DFT results

Compound  System  Method  Remark  Result
H adatom on the Ru(10-15) surface with an initial O areal density of 11.8 nm⁻²  1.35 nm² cell  RPBE//rev-vdW-DF2  the same calculation in rev-vdW-DF2 missed its lab check on clean surfaces; the search may have missed a lower arrangement of the layer  formation energy referenced to gas-phase H2 0.10 eV; change in E_ads with respect to the pristine surface (positive = less strongly bound) 0.63 eV
N-for-O substitution in amorphous In-Ga oxide with 1 In to every 1 Ga  at an O site originally bonded to Ga at 1.84 Å, Ga at 1.85 Å, In at 2.18 Å, Fermi level at the conduction band minimum, against ½N2 and ½O2  r2SCAN  a learned potential made the glass; not checked against measurements, and a related check on crystals missed; a single hole may be bound too weakly; one site in one model  E^f (q = 0) 4.61 eV